Simulation summary

HfZn₃ (space group Pm-3m) was studied in PET-OMat-S (machine-learned potential), where its volume equals 16.5 Å³ per atom.

double perovskite GeLa₂MgO₆ (at 10 GPa) was studied in PET-OMAD-S (machine-learned potential) (remark: without LO-TO splitting), where its highest zone-center phonon frequency equals 752 cm⁻¹.

Within DFT-PBEsol, GeNi₇ (space group Fm-3m) (+1.2% biaxial strain in the (001) plane) is found to have a density of states within about 0.2 eV of the Fermi level of 1.312 states/eV per atom, a spin polarisation near the Fermi level of -63.01 %, a largest spin moment on one atom of 0.563 μB, an energy relative to the unstrained cell of 2.225 meV/atom and a mean in-plane stress, positive in tension of 2.686 GPa.

Within DFT-r2SCAN, CdPb₂S₂Te (space group Cm) is found to have a volume of 27.0 Å³ per atom.

Within DFT-PBEsol, Mg2CdZn3Te6 (space group P3m1) (+0.8% biaxial strain in the (0001) plane) is found to have an energy relative to the unstrained cell of 0.951 meV/atom and a mean in-plane stress, positive in tension of 0.616 GPa.

CGeLaPd (space group P4/nmm) was studied in HSE12s+SOC, where its density of states within about 0.2 eV of the Fermi level equals 0.299 states/eV per atom.

Within DFT-PBEsol, InMg₅Zn (space group P4/mmm) is found to have a lowest optical phonon at the zone centre (negative if imaginary) of 89.82 cm⁻¹, a resistivity from phonons at 300 K (in the basal plane) of 6.868 μΩ cm, a resistivity from phonons at 300 K (along c) of 6.326 μΩ cm, an electron-phonon coupling constant λ of 0.339 and an electrons' mean free path at 300 K of 16.30 nm.

Within DFT-PBEsol, ordered In₀.₂₅Al₀.₇₅P₀.₇₅As₀.₂₅ (space group P3m1) is found to have a volume of 22.2 Å³ per atom.